Simulation summary

Compound; Space group; System; Functional; Remark; Conduction band minimum below the vacuum level [eV]
ilmenite-type ZnTiO3(0001) surface; -; 13.8 Å thick layer; PBE+U; -; 2.66
MoSeTe; R3m; ultrathin sheet, 1-layer-thick film; DFT-LDA; doubtful; 4.38
alpha-Mg3Bi2(11-20) surface; P-3m1; 9.4 Å thick layer; revPBE+D3(BJ); -; 3.68
CuPt-ordered In0.5Ga0.5Sb(11-20) surface; -; 4.5 Å thick layer; GGA-PBE; -; 3.83